r2SCAN meta-GGA run on F-43m BAs with [Ge_As] = 1.1×10²¹ cm⁻³ (3.12% of As sites), without spin-orbit coupling, periodic arrangement of neutral dopant atoms, undoped bulk r2SCAN cell dimensions (remark: the same calculation in HSE06 missed its lab check) finished: calculated Δ(E_C − E_V) of the pristine host with the same density p of jellium-compensated holes = 0.019 eV, optical mass m_opt with the acceptors replaced by host atoms and jellium at the same hole count = 0.348 m₀, unscreened plasma energy of the undoped host at the same hole concentration with a jellium background = 2.13 eV
LAK on r2SCAN geometries run on AlAs (F-43m) with Se replacing 1.56% of the As atoms (3.4×10²⁰ cm⁻³), without spin-orbit coupling, periodic arrangement of neutral dopant atoms, undoped bulk r2SCAN cell dimensions (remark: the same calculation in HSE06 missed its lab check) finished: calculated band gap change of the undoped host at the same electron concentration in a jellium background = 0.000 eV, optical effective mass of the undoped host with the same number of electrons added in a jellium background = 0.404 m₀, unscreened ω_p of the jellium-compensated pristine host at equal electron concentration = 1.08 eV
r2SCAN meta-GGA run on BAs (F-43m) with Te replacing 1.56% of the As atoms (5.7×10²⁰ cm⁻³), without spin-orbit coupling, periodic arrangement of neutral dopant atoms, undoped bulk r2SCAN cell dimensions (remark: the same calculation in HSE06 missed its lab check) finished: calculated band gap change of the undoped host at the same electron concentration in a jellium background = -0.005 eV, optical effective mass of the undoped host with the same number of electrons added in a jellium background = 0.330 m₀, unscreened ω_p of the jellium-compensated pristine host at equal electron concentration = 1.54 eV
r2SCAN meta-GGA run on Zn-site-doped ZnO (P63mc, [V]/([V]+[Zn]) = 6.25%, N_V = 2.6×10²¹ cm⁻³), without spin-orbit coupling, periodic arrangement of neutral dopant atoms, undoped bulk r2SCAN cell dimensions (remark: the same calculation in HSE06 missed its lab check) finished: calculated band gap change of the undoped host at the same electron concentration in a jellium background = -0.057 eV, shift of the absorption edge to higher energy in the dopant-free host with the same number of extra electrons in jellium = 1.958 eV, optical effective mass of the undoped host with the same number of electrons added in a jellium background = 0.583 m₀, unscreened ω_p of the jellium-compensated pristine host at equal electron concentration = 2.50 eV